Computed values

bare monoclinic-phase ZrO$_{2}$ ($\bar{1}$11) substrate, surface Zr atom (bonded to 5 O, and to C of the adsorbate; 0.9 Å below the adsorbate-free surface's top heavy atom) beside the adsorbed product of the step ZnEt* → Zn* + Et* (earlier: ZnEt2 dissociates at its bond to Et), 0.75 nm⁻² coverage | HSE06 ΔSCF on r2SCAN+rVV10 geometries (remark: its lab check passed, but had no case like this; its calibration, in a metal, may not carry over; the product may have lower forms; less sure for a transition metal in a compound) | Zr 3d5/2 BE (vs. E$_{vac}$ of the adsorbate-free surface, one-point calibration to experiment) 186.71 eV
clean a-Al$_{2}$O$_{3}$ slab, Zr atom (in Cl3Zr; bonded to 3 Cl, and to 2 O of the surface) of reacted ZrCl4 (split into Cl3Zr (on Al and O) and Cl (on Al)), 0.90 nm⁻² coverage | PBEsol ΔSCF on r2SCAN+rVV10 geometries (remark: its lab check passed, but had no case like this; one small patch, and a learned potential made the glass; its calibration, in a metal, may not carry over; other products may be lower; less sure for a transition metal in a compound) | Zr 3d5/2 BE (vs. E$_{vac}$ of the adsorbate-free surface, one-point calibration to experiment) 188.26 eV
Ge(100)-2×1 surface saturated with H–Ge–Ge–OH dimers, all oriented the same way within a row, Zr atom (in C6H18N3Zr; bonded to 3 N, and to O of the surface) of the adsorbed product of the step O-H* + Zr(NMe2)4 → O-Zr(NMe2)3* + HNMe2, 0.78 nm⁻² coverage | HSE06 ΔSCF on r2SCAN+rVV10 geometries (remark: its lab check passed, but had no case like this; its calibration, in a metal, may not carry over; the product may have lower forms; less sure for a transition metal in a compound) | Zr 3d5/2 BE (vs. E$_{vac}$ of the adsorbate-free surface, one-point calibration to experiment) 185.08 eV
uncovered (110) face of molybdenum, Zr atom (bonded to 4 N) of intact adsorbed Zr(NEtMe)4, 0.65 nm⁻² coverage | r2SCAN ΔSCF on r2SCAN+rVV10 geometries (remark: its lab check passed, but had no case like this; its calibration, in a metal, may not carry over; less sure for a transition metal in a compound) | Zr 3d5/2 core-level binding energy (CLBE, Fermi-level reference, aligned to one measured peak) 180.03 eV
NH-terminated TiN(111) (1 ML of NH on the sites of the next N layer), Zr atom (bonded to 4 Cl, and to 3 N of the surface) of intact adsorbed ZrCl4, 1.08 nm⁻² coverage | RPBE ΔSCF on r2SCAN+rVV10 geometries (remark: its lab check passed, but had no case like this; an idealized termination; its calibration, in a metal, may not carry over; less sure for a transition metal in a compound) | Zr 3d5/2 core-level binding energy (CLBE, Fermi-level reference, aligned to one measured peak) 181.24 eV
bare Si(111), with adatoms and rest atoms (2×2), Zr atom (in Cl3Zr; bonded to 3 Cl, and to 2 Si of the surface) of reacted ZrCl4 (split into Cl3Zr (on Si) and Cl (on Si)), coverage 0.65 per nm² | HSE06 ΔSCF on r2SCAN+rVV10 geometries (remark: its lab check passed, but had no case like this; the real surface's full reconstruction is left out; its calibration, in a metal, may not carry over; other products may be lower; less sure, as electrons probably drifted into a level that the hole pulls down; less sure for a transition metal in a compound) | Zr 3d5/2 BE (vs. E$_{vac}$ of the adsorbate-free surface, one-point calibration to experiment) 185.56 eV
clean NiSi(010) surface (indexed in Pnma with b as the shortest axis), Zr atom (bonded to 4 N, and to Ni and Si of the surface) of intact adsorbed Zr(NEtMe)4, 0.44 nm⁻² coverage | PBEsol ΔSCF on r2SCAN+rVV10 geometries (remark: its lab check passed, but had no case like this; the thin slab distorts; the surface is metastable, as it has a lower form; partly dissociated, with a bond stretched by over 18%; its calibration, in a metal, may not carry over; less sure for a transition metal in a compound) | Zr 3d5/2 core-level binding energy (CLBE, Fermi-level reference, aligned to one measured peak) 180.40 eV